DFT results

the gas-phase reaction MoH2Cp2 + SiH(NH2)3 → MoH3Cp + Si(NH2)3(cyclo[CHCHCHCHCH]), second reactant: a molecular model of a hydride on nitride; surface modeled: silicon nitride by ωB97X-D3(BJ) => d(Mo-C) for the reacting bond of reactant 1 2.22 Å, Mayer bond order of the reacting Mo-C bond in the first reactant 2.41, q_Hirshfeld(Mo) in the first reactant 0.35 e, internuclear distance of the reacting Si–H bond in the second reactant 1.49 Å, Mayer bond order of the reacting Si-H bond in the second reactant 0.95, Hirshfeld charge on Si in the second reactant 0.42 e
product complex of the gas-phase silylation MoH2(EtCp)2 + SiH4 → MoH2(EtCp)(SiH3) + EtCpH, singlet; EtCpH: 1-ethylcyclopentadiene by ωB97X-D3(BJ) => distance between the Mo and C atoms whose bond is broken in the reaction 2.20 Å, Mayer bond order of the Mo–C bond broken in the reaction 2.52, distance between the H and Si atoms whose bond is broken in the reaction 2.99 Å, Mayer bond order of the H–Si bond broken in the reaction 0.00, Mo–Si distance (bond formed in the reaction) 2.47 Å, molybdenum-silicon bond order from Mayer analysis for the bond that the reaction forms 0.81
bimolecular gas-phase exchange Mo(CH₃)₃F₃ + Al(CH₃)₃ → Mo(CH₃)₄F₂ + Al(CH₃)₂F by ωB97X-D3(BJ) => length of the newly formed Mo–C bond in the first product 2.16 Å, Mayer bond order of the new Mo-C bond in the first product 1.05, Hirshfeld partial charge on the Mo atom of the first product 0.84 e, r(Al–F) for the bond formed in the second product 1.67 Å, Al-F Mayer BO (bond formed, product 2) 1.06, Hirshfeld charge of the aluminum atom in the second product 0.65 e